According to DFT (PBEsol), Ta-vacancy-assisted migration of Ta-site Mg in cubic Ta (tantalum metal) (space group Im3̄m, #229) (path: the lowest for long-range travel) (remark: a rival form or path lies close; this method missed its lab check) has a lowest principal value of the saddle's elastic dipole less the ground state's orientation average (positive if it expands the crystal) of -3.6 eV, a middle principal value of the saddle's elastic dipole less the ground state's orientation average (positive if it expands the crystal) of 1.7 eV and a highest principal value of the saddle's elastic dipole less the ground state's orientation average (positive if it expands the crystal) of 3.5 eV.

At the r2SCAN+rVV10 on rev-vdW-DF2 geometries level, lone copper atom on a free-standing one-layer 1H-TaS₂ membrane with one vacant S column (two S atoms missing) (remark: this method missed its lab check; noisy, as this method makes the sheet falsely magnetic) shows a binding energy (at its deepest site, against the free atom, positive if bound) of 3.90 eV, an energy relative to the free atom (at the transition state for passing through) of -3.00 eV, an energy relative to an adatom on the pristine sheet (at its deepest site) of -0.65 eV and an energy relative to an adatom on the pristine sheet (at the transition state for passing through) of 0.24 eV.